Calculated properties

* Si(100)-(2×1):OH,H with one OH and one H per dimer and the OH groups aligned along one side of the row, reaction O-H* + HfCl4 → O-HfCl3* + HCl (first ligand exchange), 1.18 nm² cell: transition-state theory on r2SCAN+rVV10 (remark: this method missed its lab check on barriers) log k (base 10, s⁻¹) referenced to the adsorbed state, T = 100 °C 4.8, log k (base 10, s⁻¹) referenced to the adsorbed state, T = 200 °C 6.5, log k (base 10, s⁻¹) referenced to the adsorbed state, T = 300 °C 7.6, log k (base 10, s⁻¹) referenced to the adsorbed state, T = 400 °C 8.4
* α-cristobalite SiO2(101) with 4.9 single silanols per nm², reaction O-Hf(NEt2)3* → O-Hf(NEt2)(NEtCHMe)* + HNEt2 (hydrogen transfer between ligands; following O-H* + Hf(NEt2)4 → O-Hf(NEt2)3* + HNEt2; the grafted Hf is bonded to one O and one OH of the surface), 1.63 nm² cell: transition-state theory on ωB97M-V//r2SCAN+rVV10 (remark: not checked against measurements; the products lie above the transition state) lg(k/s⁻¹) at 100 °C -8.4, lg(k/s⁻¹) at 200 °C -3.9, lg(k/s⁻¹) at 300 °C -0.9, lg(k/s⁻¹) at 400 °C 1.2
* otherwise H-covered Si(110), reaction Ge2H6(g) → GeH3* + GeH3* (dissociative adsorption; GeH3 goes to the Si atom and GeH3 to the Ge atom) at two bonded surface atoms (bare Si and bare Ge), 1.25 nm² cell: transition-state theory on HSE06-D3(BJ)//r2SCAN+rVV10 with a ωB97M-V cluster correction (remark: r2SCAN+rVV10 missed its lab check on barriers) log k (base 10, s⁻¹) referenced to the adsorbed state, T = 800 °C 9.3, log k (base 10, s⁻¹) referenced to the adsorbed state, T = 1000 °C 9.8